intermetallic V₂FePd₈ (space group C2/m, no. 12) was studied in r2SCAN meta-GGA, where its local magnetic moment on V equals -1.68 μB and its local magnetic moment on Fe equals 3.51 μB.

lithium radium vanadium fluoride (LiRaVF₆) (space group C2, no. 5) was studied in r2SCAN+U, where its local magnetic moment on V equals 1.53 μB.

Within r2SCAN meta-GGA, Sr₄GeP (space group P4/mmm, no. 123) is found to have a local magnetic moment on Sr of 0.04 μB.

Within r2SCAN meta-GGA, intermetallic MoPt₆Al (space group P4/mmm, no. 123) is found to have a local magnetic moment on Mo of 0.93 μB.

MnCo4Ge6 (space group I-42m) was studied in r2SCAN meta-GGA, where its local magnetic moment on Mn equals 4.27 μB and its local magnetic moment on Co equals 0.19 μB.

CoC₆O₂N₆H₈ (space group C2/m, no. 12) was studied in r2SCAN+rVV10, where its local magnetic moment on Co equals 2.59 μB.

Within r2SCAN meta-GGA, Mn3Cr3Se8 (space group R-3m) is found to have a local magnetic moment on Cr of 3.06 μB.

FeNi12Sn3 (space group P4/mmm) was studied in r2SCAN meta-GGA, where its local magnetic moment on Fe equals 3.24 μB.

intermetallic GdZnAl (space group P6₃/mmc, no. 194) was studied in r2SCAN meta-GGA, where its local magnetic moment on Gd equals 7.27 μB.

Within r2SCAN+U, Fe₅Cr(PO₄)₆ (space group R3, no. 146) is found to have a local magnetic moment on Cr of -2.35 μB.

Within r2SCAN meta-GGA, intermetallic CrMn₂Zn (space group Fm-3m, no. 225) is found to have a local magnetic moment on Cr of -3.20 μB and a local magnetic moment on Mn of 3.72 μB.

Within r2SCAN+rVV10, C₂₆H₃₆CoN₂O₁₄ (space group P-1, no. 2) is found to have a local magnetic moment on Co of 2.59 μB.

intermetallic MoCo₂Zn (space group Fm-3m, no. 225) was studied in r2SCAN meta-GGA, where its local magnetic moment on Co equals 1.15 μB and its local magnetic moment on Zn equals -0.04 μB.

Within r2SCAN meta-GGA, intermetallic BaRhZnIn₂ (space group P4/mmm, no. 123) is found to have a local magnetic moment on Ba of 0.06 μB and a local magnetic moment on Rh of 0.08 μB.

Within r2SCAN meta-GGA, perovskite EuRhO₃ is found to have a local magnetic moment on Eu of 6.08 μB and a local magnetic moment on Rh of -0.11 μB.

intermetallic Mn₂Ni₉Pd (space group P4/mmm, no. 123) was studied in r2SCAN meta-GGA, where its local magnetic moment on Mn equals 3.57 μB and its local magnetic moment on Pd equals 0.27 μB.

intermetallic Fe₂Co (space group P-3m1, no. 164) was studied in r2SCAN meta-GGA, where its local magnetic moment on Co equals 2.04 μB.

Within r2SCAN meta-GGA, intermetallic Zr₂MnFe₃ (space group R-3m, no. 166) is found to have a local magnetic moment on Zr of -0.80 μB, a local magnetic moment on Mn of 2.88 μB and a local magnetic moment on Fe of 2.45 μB.

Within r2SCAN+U, K₂CoSi₃O₈ (space group P1, no. 1) is found to have a local magnetic moment on Co of 2.51 μB.

Mn5Fe(PO4)6 (space group P1) was studied in r2SCAN+U, where its local magnetic moment on Fe equals 4.01 μB.

Within r2SCAN+rVV10, Tl3Mn2PuSe6 (space group C2/m) is found to have a local magnetic moment on Mn of 4.15 μB and a local magnetic moment on Pu of 4.44 μB.

Within r2SCAN+U+rVV10, mercury titanium iodide (HgTi₂I₆) (space group C2/m, no. 12) is found to have a local magnetic moment on Ti of 0.97 μB.

intermetallic MnNiIr₂ (space group P4/mmm, no. 123) was studied in r2SCAN meta-GGA, where its local magnetic moment on Mn equals 3.32 μB, its local magnetic moment on Ni equals 0.08 μB and its local magnetic moment on Ir equals -0.10 μB.

intermetallic La₄CoZn₃ (space group P4/mmm, no. 123) was studied in r2SCAN meta-GGA, where its local magnetic moment on Co equals 1.62 μB.